First-principles data

r2SCAN meta-GGA predicts that Ba8Bi15AsO48 (space group P312) has a total magnetic moment per atom of 0.00 μ_B/atom.
r2SCAN meta-GGA gives Hf4GaN2 (hafnium gallium nitride) (space group P63/mmc) a volume per atom of 15.4 Å³/atom.
r²SCAN (on a learned potential's structures, which DFT didn't relax again where its forces were small, with any size correction from that potential's own relaxations) gives Ba2Sn3O8 (barium tin oxide) (space group C2/m) an O vacancy migration barrier along the lowest-energy path of 0.68 eV.
Experimentally, Mo3S4 (R-3) has a density of 5.2 g/cm³ (X-ray density from lattice parameters). r2SCAN meta-GGA predicts that Chevrel-phase Mo3S4 has a density ρ of 5.11 g/cm3, a signed distance to the hull of all other phases (positive above) of 51 meV atom⁻¹, a cohesive energy of 4.89 eV per atom and a D(EF) of 0.57 per eV per atom.
the study of doping limits (r²SCAN+rVV10, against HSE06's band edges) gives Ho2Te3 (holmium telluride) (space group Fddd) an n-type Fermi-level pinning position below the conduction band edge of -0.92 eV and a p-type dopability limit above the valence band edge of 0.05 eV.
the study of a defect (r²SCAN+rVV10, against HSE06's band edges) predicts that a nickel interstitial (Ni_i) in BaSn2S3 (barium tin sulfide) (space group P21/m) has an energy of formation of the defect with the Fermi energy at the gap centre, in the growth limit that favours it of 1.07 eV and a midgap interstitial formation energy E_form relative to the elemental phase of 0.79 eV.
r²SCAN+rVV10 predicts that LiZn2GaSe4 (lithium zinc gallium selenide) (space group I-4) has a volume per atom of 22.5 Å³/atom.
HSE06 hybrid DFT predicts that Cr2SiO4 (space group Fddd) has a calculated direct gap Eg^dir of 4.16 eV.
DFT (PBEsol) predicts that Ga2Al3O8 (space group C2/m) has a volume per atom of 9.8 Å³/atom.
r²SCAN+rVV10 predicts that Ag2HgGeTe2Se2 (space group C2) has a total magnetic moment per atom of 0.00 μ_B/atom.
r2SCAN meta-GGA predicts that SrYScTe4 (strontium yttrium scandium telluride) (space group P2/m) has a K0 of 34 GPa.
DFT (PBEsol) predicts that YNiAl4Ge2 (yttrium nickel aluminum germanide) (space group R-3m) (elements: metals) has an E_form of the lowest-energy stoichiometric antisite pair of 1.58 eV.